First-principles data

compound  symmetry  functional  result
tetragonal GaCu<sub>2</sub>Sc<sub>3</sub>  P4/mmm, No. 123  DFT (r2SCAN)  450 nm reflectance 40 %; 550 nm reflectance 46 %; 633 nm reflectance 51 %; 650 nm reflectance 50 %
monoclinic Pt<sub>2</sub>Sc<sub>3</sub>Y<sub>2</sub>  C2/m, No. 12  DFT (r2SCAN)  ħω_p 2.15 eV; r.m.s. Fermi speed 2.05 ×10⁵ m/s; figure of merit ρ<sub>0λ</sub> 24.6 ×10⁻¹⁶ Ω m²; lowest Drude plasma frequency 1.52 eV; plasma frequency along the direction where it is highest 2.90 eV; resistivity scaling figure of merit ρλ for the best axis 14.2 ×10⁻¹⁶ Ω m²
rhombohedral W<sub>3</sub>MnCs<sub>2</sub>O<sub>12</sub>  R-3m, No. 166  hybrid DFT (HSE06)  maximum absolute site-projected moment within Mn spheres 2.55 Bohr magnetons
monoclinic GaAgLiF<sub>5</sub>  C2/c, No. 15  DFT (r2SCAN)  VB1–VB2 splitting 0.00 eV
NiAs-type SnPt  P6<sub>3</sub>/mmc, No. 194  DFT (r2SCAN)  ε<sub>2</sub> at 0.5 eV excluding the intraband (Drude) term 7.4; ε<sub>2</sub> at 0.75 eV excluding the intraband (Drude) term 9.4; ε<sub>2</sub> at 1 eV excluding the intraband (Drude) term 12; ε<sub>2</sub> at 1.25 eV excluding the intraband (Drude) term 17; ε<sub>2</sub> at 1.5 eV excluding the intraband (Drude) term 22; ε<sub>2</sub> at 2 eV excluding the intraband (Drude) term 11
MgZrRh2  P4/mmm  DFT (r2SCAN)  nearest-neighbour Mg–Rh distance 2.76 Å; nearest-neighbour Zr–Rh distance 2.76 Å
trigonal NpMnKCl<sub>6</sub>  P-31c, No. 163  r²SCAN+U+rVV10 shifted to the HSE06 gap  long-wavelength index of refraction 1.68; clamped-ion dielectric permittivity ε(∞) 2.81; 589 nm refractive index 1.70; long-wavelength refractive-index anisotropy 0.050; optical birefringence at 589 nm 0.058; reciprocal dispersive power 40
monoclinic Ta<sub>4</sub>BSe<sub>5</sub>  C2/m, No. 12  DFT (r2SCAN)  ΔH<sub>f</sub> -0.92 eV/atom
tetragonal ScCeO<sub>2</sub>Se  P4mm, No. 99  hybrid DFT (HSE06)  theoretical direct band gap 3.23 eV
hexagonal Al<sub>2</sub>ZnMg<sub>6</sub>  P-62m, No. 189  DFT (r2SCAN)  absorption cross section per unit volume of a small sphere in water from 400 to 700 nm 6.0 μm²/μm³; absorption cross section per unit volume of a small sphere in water from 700 to 1350 nm 1.8 μm²/μm³
VPd14Sn  P4/mmm  DFT (r2SCAN)  V 3d orbital occupancy per atom 3.6; normalized first moment of the occupied V 3d projected density of states about E<sub>F</sub> -1.95 eV; Pd 4d orbital occupancy per atom 9.3; normalized first moment of the occupied Pd 4d projected density of states about E<sub>F</sub> -2.66 eV; Sn 5s orbital occupancy per atom 1.3; normalized first moment of the occupied Sn 5s projected density of states about E<sub>F</sub> -8.41 eV
trigonal LiAgB<sub>2</sub>F<sub>8</sub>  P-3m1, No. 164  DFT (r2SCAN)  electron density-of-states effective mass 0.87 m_0; electron effective density of states (Nc) at 300 K 2e+19 cm^-3; energy separation to the next conduction band 3.98 eV; effective mass of holes 50 m_0; VB1–VB2 splitting 0.00 eV
Na2MgPdH6  P4/mmm  DFT (r2SCAN)  ħω_p 4.22 eV; r.m.s. Fermi speed 9.65 ×10⁵ m/s; figure of merit ρ<sub>0λ</sub> 27.4 ×10⁻¹⁶ Ω m²; lowest Drude plasma frequency 0.76 eV; plasma frequency along the direction where it is highest 5.15 eV; resistivity scaling figure of merit ρλ for the best axis 18.5 ×10⁻¹⁶ Ω m²
tetragonal InPdPt<sub>2</sub>  I-4m2, No. 119  DFT (r2SCAN)  nearest-neighbour Pt–In distance 2.81 Å; nearest-neighbour Pt–Pd distance 2.81 Å; NN Pt–Pt separation 2.81 Å
tetragonal AuIrSr<sub>2</sub>C  P4/mmm, No. 123  DFT (r2SCAN)  absorption cross section per unit volume of a small sphere in water from 400 to 700 nm 26 μm²/μm³; absorption cross section per unit volume of a small sphere in water from 700 to 1350 nm 5.9 μm²/μm³
rhombohedral TiScAs<sub>2</sub>  R-3m, No. 166  DFT (r2SCAN)  atomic volume 18.8 Å^3/atom
BaBiTeO6  P312  hybrid DFT (HSE06)  theoretical direct band gap 2.07 eV
orthorhombic Zn<sub>6</sub>Ni<sub>6</sub>Y  Immm, No. 71  DFT (r2SCAN)  real dielectric function ε<sub>1</sub>(633 nm) -10; imaginary dielectric function ε<sub>2</sub>(633 nm) 19
CsNaHg2F8  P-1  DFT (r2SCAN)  electron density-of-states effective mass 17 m_0; electron effective density of states (Nc) at 300 K 1.8e+21 cm^-3; energy difference from the first conduction band to the next with the same spin 2.97 eV; effective mass of holes 20 m_0; density-of-states mass m<sub>d</sub>* for holes 19 m_0; effective density of states in the valence band at 300 K 2.1e+21 cm^-3
C14H8CuF4O5  P-1  r²SCAN+rVV10  energy separation to the next valence band of the same spin 0.12 eV
triclinic NpPaCoS<sub>4</sub>  P-1, No. 2  r²SCAN shifted to the HSE06 gap  theoretical absorption threshold measured from the band-gap energy 0.23 eV; direct absorption edge (α = 10 μm⁻¹) 1.20 eV; linear absorption coefficient (direct transitions, 589 nm) 30 per μm; ideal solar cell efficiency for a 0.5 μm thick absorber with direct absorption only 24.7 %
gallogermanate bromide sodalite (Ga<sub>3</sub>Na<sub>4</sub>Ge<sub>3</sub>O<sub>12</sub>Br)  -  DFT (r2SCAN)  K/G 2.76; longitudinal sound velocity v<sub>L</sub> 4.97 km s⁻¹; shear wave velocity 2.45 km s⁻¹; Debye velocity 2.75 km s⁻¹; θ<sub>Debye</sub> 320 K; amorphous limit of the lattice thermal conductivity 0.84 W/m-K
orthorhombic GaBO<sub>3</sub>  Pnma, No. 62  DFT (r2SCAN)  Ga 4s orbital occupancy per atom 0.5; VBM-referenced center of mass of the occupied Ga 4s partial DOS -6.74 eV; Ga 4p orbital occupancy per atom 0.8; VBM-referenced center of mass of the occupied Ga 4p partial DOS -4.55 eV; B 2p orbital occupancy per atom 1.0; VBM-referenced center of mass of the occupied B 2p partial DOS -4.93 eV
orthorhombic Ga<sub>3</sub>PdY<sub>4</sub>  Pmm2, No. 25  DFT (r2SCAN)  single-crystal elastic constant C11 78.7 GPa; single-crystal elastic constant C12 72.8 GPa; single-crystal elastic constant C13 60.0 GPa; single-crystal elastic constant C22 106 GPa; single-crystal elastic constant C23 56.6 GPa; single-crystal elastic constant C33 109 GPa